Calculated properties

Task: estimate the r2SCAN+rVV10 result for tetragonal KFe2S2 in #139.
Answer: formation energy -0.8 eV/atom

Task: estimate the r2SCAN result for orthorhombic EuGa2 in #71.
Answer: largest atomic moment 6.82 μB, magnetisation 1.23 T, size of the spin polarisation at Fermi level 80 % and lead of parallel spins over the best other order 19 meV per magnetic atom